Simulation summary

SnGeCSiO<sub>8</sub> in Imm2, orthorhombic / PW91 (remark: doubtful: it includes the strain energy of another functional's geometry) / alloy formation enthalpy from the Imm2 parent compounds SnGe<sub>2</sub>SiO<sub>8</sub> and SnC<sub>2</sub>SiO<sub>8</sub> 183.5 meV per atom